Computed values

## Sn3Cd2O8 (C2/m)
HSE06 hybrid DFT results
ΔEf: -1.48 eV per atom

## GaAuZr (P63mc)
PET-OMat-S (machine-learned potential) results
ΔEf: -0.62 eV per atom

## Ir2Mo5Nb (P-4m2)
r2SCAN meta-GGA results
ΔEf: -0.16 eV per atom

## ZrHfCO (P4/mmm)
DFT-LDA results
ΔEf: -1.94 eV per atom